{"formula": "(111) superlattice composed of the perovskites SrTiO3 and SrHfO3", "case": "period of 3 + 1 cation planes, relaxed to zero stress, P-1, pseudocubic frame with a ≤ b ≤ c", "xc": "r2SCAN+rVV10", "remark": "this method missed its lab check; omits the quantum motion that keeps real SrTiO3 non-polar", "soft-mode frequency along a [cm-1]": 99, "soft-mode frequency along b [cm-1]": 78, "soft-mode frequency along c [cm-1]": 78, "soft-mode share of the ionic permittivity along a": 0.36, "soft-mode share of the ionic permittivity along b": 0.57, "soft-mode share of the ionic permittivity along c": 0.11}
{"formula": "hexafluorobutadiene adsorbed on a free monolayer of WSe2", "case": "not dissociated, surface concentration 0.66E14 cm-2", "xc": "r2SCAN+rVV10", "shortest nonbonded distance from adsorbate C to surface Se [Å]": 3.48}
{"formula": "reaction Mo(PhEt)2* → Mo(cyclo[C(CHCH3)CHCHCHCHCH])(PhEt)* + H* on Mo(110) precovered with 9.1 H per nm²", "case": "1.75 nm² cell, PhEt: ethylbenzene", "xc": "RPBE//rev-vdW-DF2", "remark": "the reactant is unbound in this method, so this means little", "activation barrier from the adsorbed reactant [eV]": 0.38}
{"formula": "amorphous TiO2 with 4.1 OH per nm²", "case": "reaction [C6H6N]* + MoCl5 → Cl* + [C6H6N]MoCl4 at a full inhibitor layer of aniline (bound by aniline + OH* → C6H6N* + H2O; 2.7 per nm²), 1.46 nm² cell, gas at 10 Pa", "xc": "transition-state theory on HSE06-D3(BJ)//r2SCAN+rVV10", "remark": "not checked against measurements; from a constrained structure, not a true saddle; its electronic state is in doubt; one patch of a glass that a learned potential made; the products lie above the transition state; with estimated vibrations", "Arrhenius activation energy of the reaction from the adsorbed state (400 °C) [eV]": 0.21, "log10 of the rate constant of the reaction from the adsorbed state in s⁻¹ (400 °C)": 11.6}
{"formula": "amorphous Al2O3 surface with 7.2 fluorine atoms per square nanometer", "case": "band of the Al-F stretch of F bonded to Al (the higher in wavenumber of 2 such; one mode per cell), lateral cell size 1.1 nm²", "xc": "r2SCAN+rVV10", "remark": "not checked against measurements; one small patch, and a learned potential made the glass", "infrared intensity (per cell, field normal to the surface) [km/mol]": 23}
{"formula": "wurtzite Al0.67Sc0.33N with Mg on 8.33% of the cation sites and Si on 8.33% of the cation sites", "case": "stress-free, one quasi-random Al24Sc16Si4Mg4N48 cell", "xc": "HSE06", "remark": "not checked against measurements", "lattice constant a [Å]": 3.270, "lattice constant c [Å]": 5.000}
{"formula": "Cu(111)/Ru2Al3(110) interface (fcc/Os2Al3 structure)", "case": "listed bottom to top, common cell with 12:2 surface unit cells, peak strain 2.6%, successive crystals' close-packed directions rotated 11°", "xc": "LAK + Landauer transport", "remark": "the same calculation in r2SCAN missed its lab check on sharp joins of pure metals; an idealized interface", "specific resistance [fΩ m²]": 1.74, "mean electron reflection probability (incident from the lower Cu) [%]": 71.9, "mean electron reflection probability (incident from the upper Ru2Al3) [%]": 37.3, "Landauer conductance per area [×10¹⁵ S/m²]": 0.3138}
{"formula": "gaseous WF5(NH2)", "case": "name: amidopentafluorotungsten", "xc": "PBE0-D3(BJ)//ωB97X-D3(BJ)", "remark": "not checked against measurements", "vertical ionization energy [eV]": 11.45, "adiabatic ionization energy [eV]": 10.20, "vertical electron affinity [eV]": 2.10, "adiabatic electron affinity [eV]": 2.55, "anion vertical detachment energy [eV]": 3.10}
{"formula": "Al-doped, O-deficient anatase TiO2 (2 Al_Ti + 1 V_O in 8 f.u.)", "case": "lowest arrangement found, (101) film at 0% biaxial strain, space group P-1, the ideal anatase cell's axes, single domain at 0 K and fixed strain", "xc": "PBEsol", "remark": "the same calculation in r2SCAN+rVV10 missed its lab check; the anatase cell is partly reconstructed; for one orientation of the dopants", "lowest principal static permittivity": 14.4, "middle principal static permittivity": 19.8, "highest principal static permittivity": 24.1}
{"formula": "amorphous In-Ga-Zn oxide (In:Ga:Zn = 3:1:1)", "case": "Zn atom (bonded to 4 O at 1.92 to 2.11 Å), defect-free, quenched sample 3", "xc": "r2SCAN", "remark": "such values missed their lab check; a learned potential made the glass", "quadrupole coupling C_Q of ⁶⁷Zn [MHz]": -30.4, "field-gradient asymmetry η": 0.87}
{"formula": "m-HfO2", "case": "v_O-Si_Hf complex, net charge -1, oxygen site of coordination number 3, defect symmetry C1", "xc": "HSE06 at r2SCAN's lattice", "mean distance from Si to 2 O neighbours (for the defect's Si) [Å]": 1.714}
{"formula": "cubic diamond (C)", "case": "Si_C-B_C complex, ground-state structure at each charge state q", "xc": "r2SCAN", "relaxation volume (charge 0) [Å³]": 10.5, "slope of the formation energy with tensile biaxial strain in the (001) plane (charge 0) [meV/%]": -527, "slope of the formation energy with tensile strain under uniaxial stress along [110] (charge 0, minimum over orientations) [meV/%]": -295, "slope of the formation energy with tensile strain under uniaxial stress along [110] (charge 0, maximum over orientations) [meV/%]": -225}
{"formula": "β-Si3N4", "case": "N_Si, total spin moment of 0 μB in the -1 charge state and 1 μB in the -2 charge state", "xc": "r2SCAN", "remark": "such barriers missed their lab check, and real ones can be far lower", "classical capture barrier from the configuration-coordinate curves (electron capture at charge -1) [eV]": 1.23, "Marcus capture barrier (electron capture at charge -1) [eV]": 0.71, "classical capture barrier from the configuration-coordinate curves (hole capture at charge -2) [eV]": 0.82, "Marcus capture barrier (hole capture at charge -2) [eV]": 0.56}
{"formula": "α-cristobalite SiO2(101) with 4.9 single silanols per nm²", "case": "ordered monolayer of the silanetriol C6H7F9O3Si (O-H* + R-Si(OH)3 → O-Si(OH)2R* + H2O, R = 1H,1H,2H,2H-perfluorohexyl), 2.45 molecules per nm², 1 per cell", "xc": "optB88-vdW on rev-vdW-DF2 geometries", "remark": "this kind of calculation missed its lab check; such changes were mostly too negative; the silanes aren't cross-linked", "change in work function on coating (the step in the vacuum level, with no band bending) [eV]": 0.72}
{"formula": "AlClF2(ads) → AlClF(ads) + F(ads) on Al-terminated γ-TiAl(110)", "xc": "harmonic transition-state theory on optB88-vdW//rev-vdW-DF2", "remark": "the same calculation in rev-vdW-DF2 missed its lab check on barriers", "log10 of the forward rate constant in s⁻¹ (200 °C)": 5.7, "log10 of the forward rate constant in s⁻¹ (300 °C)": 7.0, "log10 of the forward rate constant in s⁻¹ (400 °C)": 8.0, "log10 of the backward rate constant in s⁻¹ (300 °C, per site at unit coverages)": 10.7, "log10 of the reaction probability per collision from the gas (300 °C)": 0.0}
{"formula": "clean (2×1)-reconstructed Si0.75Ge0.25(001) under −1.0% epitaxial strain, matched to Si", "case": "reaction P (adatom) + Si (top layer) → P (top layer) + Si (adatom) (an adatom's exchange into the top layer), 2.36 nm² slab cell", "xc": "HSE06-D3(BJ)//r2SCAN+rVV10", "remark": "not checked against measurements; its electronic state is in doubt; one random arrangement of the alloy", "activation barrier [eV]": 1.18, "reverse barrier [eV]": 0.82, "overall barrier (largest rise from any state to a later one) [eV]": 1.18}
{"formula": "gaseous TaS2", "case": "name: tantalum disulfide", "xc": "binary-encounter-Bethe (BEB) theory on Hartree-Fock orbitals with an ωB97M-V threshold", "remark": "not checked against measurements; Hartree-Fock's electronic state may differ from DFT's", "peak total electron-impact ionization cross section [Å²]": 13.2, "electron energy at the peak of the ionization cross section [eV]": 57}
{"formula": "Cu2O(100) with 5.6 bridging OH/nm² (model of native copper oxide)", "case": "reaction O-H* + HfCp(OMe)3 → O-Hf(OMe)3* + CpH (HfCp(OMe)3 = (cyclopentadienyl)trimethoxohafnium), lateral cell area: 1.43 nm²", "xc": "optB88-vdW//r2SCAN+rVV10", "remark": "r2SCAN+rVV10 missed its lab check on barriers", "activation barrier (from the adsorbed state) [eV]": 0.80, "transition-state energy (relative to the separated reactants) [eV]": -0.43}
{"formula": "isolated slab with 6 metal-atom layers built from bulk antipolar Pbca ZrO2 in the (100) orientation", "case": "planes indexed using lattice constants 10.1, 5.3, 5.1 Å, after adsorption of 2 HCl on each face of the 27 Å² cell", "xc": "r2SCAN on r2SCAN+rVV10 geometries", "remark": "not checked against measurements", "surface energy (mean of both faces, relative to the crystal and free HCl at 0 K) [J/m²]": -0.26, "energy relative to the bulk monoclinic (P21/c) phase and free HCl at 0 K [meV per cation]": -32.8, "energy of the crystal that it was cut from relative to the bulk monoclinic (P21/c) phase [meV per cation]": 39.8, "energy change from the bare film (per HCl taken up, negative if favorable) [eV]": -1.786}
{"formula": "H interstitial in amorphous Ga-Zn-O (Ga:Zn = 1:2)", "case": "156-atom model no. 3, E_F = E_CBM, chemical potential from ½H2", "xc": "HSE06 (relaxed in HSE06)", "remark": "a learned potential made the glass; the activation energy is too high, to judge by measurements", "lowest formation energy plus long-range migration barrier (charge +1) [eV]": 0.76}
{"formula": "amorphous In2O3", "case": "In atom (neighbours O at 2.01, 2.07, 2.09, 2.13 and 2.61 Å; nearest metal In at 3.33 Å; 2.3 Å from the defect) at an O vacancy (charge +1; the missing O was bonded to 4 In; nearest metals In at 1.9 Å, In at 2.2 Å, In at 2.3 Å, In at 2.6 Å and In at 3.6 Å)", "xc": "r2SCAN", "remark": "a learned potential made the glass; it may ionize in a larger cell; this form is never the stable one in HSE06", "net s spin on the atom (in its PAW sphere) [electrons]": 0.005, "net p spin on the atom (in its PAW sphere) [electrons]": 0.002, "net d spin on the atom (in its PAW sphere) [electrons]": 0.002}
{"formula": "O adatom on a bare Cu(100) slab", "case": "adsorbate surface density 0.99 × 10¹⁸ m⁻²", "xc": "vdW-DF2", "remark": "the same calculation in r2SCAN+rVV10 missed its lab check", "adsorption energy (negative if bound) [eV]": -4.59, "adsorption energy (against half a free O2 molecule) [eV]": -1.89}
{"formula": "Ru(0001) with a quarter monolayer of atomic oxygen adsorbed at hcp hollows in a (2×2) arrangement", "case": "O atom (bonded to C and Al, and to Ru of the surface) of intact adsorbed AlMe2(OiPr), adsorbed at a surface density of 0.99 × 10¹⁴ per cm²", "xc": "PBEsol ΔSCF on r2SCAN+rVV10 geometries", "remark": "not checked against measurements", "core-level O 1s binding-energy shift (relative to O bonded to C and Al in gaseous AlMe2(OiPr), after adding the adsorbate-free surface's work function) [eV]": -0.74}
{"formula": "one added water molecule (whole or as two hydroxyls) in amorphous In-Ga-Zn oxide (In:Ga:Zn = 1:1:2)", "case": "at a site beside a void where it rests at charge 0 as two hydroxyls, with O bonded to Ga at 1.91 Å, In at 2.13 Å, and O bonded to Zn at 1.98 Å, In at 2.21 Å, Fermi level at the conduction band minimum, against water vapour", "xc": "HISS", "remark": "a learned potential made the glass; not checked against measurements, and a related check on crystals missed; without dispersion; one site in one model; includes a lasting rearrangement of the glass", "formation energy (charge 0) [eV]": -1.20}